First-principles data

Crystal & Symmetry & Case & observed & Method & Remark & Result \\
\hline
Ge3 Li1 Sr2 & Pnnm, #58 & uniaxial strain ∥ [010]: -3%, transverse dimensions constant & - & MACE-MPA-0 (machine-learned potential) & - & energy relative to the unstrained cell 5.665 meV/atom; uniaxial stress, positive in tension -2.481 GPa \\
zinc-blende BP & F-43m, #216 & - & Poisson's ratio = 0.19, Vickers hardness = 33 GPa (indentation), Debye temperature = 985 K & PBE & - & Poisson's ratio (Hill average) 0.126; Vickers hardness (empirical estimate) 24.42 GPa; longitudinal speed of sound in a polycrystal 11.33 km/s; transverse speed of sound in a polycrystal 7.410 km/s; elastic Debye temperature 1062 K \\
ordered TiSn0.5Si0.5O4 & Pmmm, #47 & pressurized to 8 GPa & - & vdW-DF-C09 & - & theoretical smallest direct gap 1.241 eV \\
Al1 Nb1 O4 & Cmmm, #65 & - & - & r2SCAN & - & mean electron effective mass 0.90 electron masses \\
Ta1 Ti1 & P4/mmm, #123 & - & - & PBE & - & density 10.59 g/cm³; mean distance to the nearest neighbour 2.799 Å; lattice constant a 2.799 Å; lattice constant c 4.580 Å; mean distance from the Ti site to its 12 nearest neighbours 2.951 Å \\
In1 Na1 O1 & P4/mmm, #123 & -1% (001) biaxial strain & - & PBEsol & - & strain normal to the (001) plane 0.191 % \\
Co3 Pd1 & R-3m, #166 & (0001) in-plane biaxial strain of -2.25%, no out-of-plane cell relaxation & - & PBE & - & net magnetic moment 1.32 μB per atom \\
Cd2 Mg1 O6 Zn3 & Cm, #8 & +1.5% uniaxial strain parallel to [001] & - & PBEsol & - & volume 13.3 Å³ per atom \\
Hf1 Nb3 O8 & C222, #21 & - & - & PBEsol & - & formation energy -2.81 eV per atom \\
Ge4 Li1 Y1 Zn4 & P4mm, #99 & - & - & PBE & - & density of states within about 0.2 eV of the Fermi level 0.201 states/eV per atom \\
Mo1 O8 V2 & - & 2D sheet, uniaxial ε = -0.5% along the shortest lattice translation & - & PBE & doubtful & electron affinity 7.15 eV \\
Cu5 O6 Zn1 & Amm2, #38 & - & - & r2SCAN & - & formation energy -0.73 eV per atom \\
ordered Sn0.5Si0.5C4 & Cm, #8 & - & - & PET-OMat-S (machine-learned potential) & - & shear modulus (Hill average) 205.3 GPa; Young's modulus (Hill average) 487.8 GPa \\
fluorite-type NiSi2 & - & - & - & PW91 & - & bulk modulus 143 GPa \\
Pt2Co2GeSi3 & Pm & - & - & PET-OMat-S (machine-learned potential) & - & lowest optical phonon at the zone centre (negative if imaginary) 84.90 cm⁻¹ \\
Nb1 O10 Ta2 V1 & Pm, #6 & - & - & SevenNet-l3i5 (machine-learned potential) & without LO-TO splitting & highest zone-center phonon frequency 924 cm⁻¹ \\
Ga1 Pt2 Re1 & Fm-3m, #225 & - & - & PBEsol & - & density 17.85 g/cm³; mean distance to the nearest neighbour 2.693 Å; lattice constant a 6.218 Å; mean distance from the Re site to its 8 nearest neighbours 2.693 Å \\
MoFe2Al & I4/mmm & +2.25% biaxial strain in the (001) plane & - & MACE-MPA-0 (machine-learned potential) & doubtful & energy relative to the unstrained cell 9.766 meV/atom; mean in-plane stress, positive in tension 5.516 GPa \\
Al2 O6 Sr1 Zr1 & I-42m, #121 & - & - & PBE & - & theoretical smallest direct gap 2.868 eV \\
NbTe2 & - & sheet, on the lattice of MoTe2 & - & r2SCAN & - & density of states within about 0.2 eV of the Fermi level 1.159 states/eV per atom \\
Ag1 Cs1 F3 & I4/mcm, #140 & +0.8% (001) biaxial strain & - & r2SCAN & - & strain normal to the (001) plane -0.633 % \\
ordered W0.5Mo0.5Ge0.5Si1.5 & P4mm, #99 & - & - & PBEsol & - & density of states at the Fermi level 0.104 states/eV per atom \\
ordered Mg0.25Cd0.25Zn0.5Se & P3m1, #156 & - & - & PBE & - & formation energy -0.80 eV per atom \\
Hf1 O8 Ti2 V1 & P422, #89 & - & - & PBE & - & largest spin moment on one atom 1.054 μB \\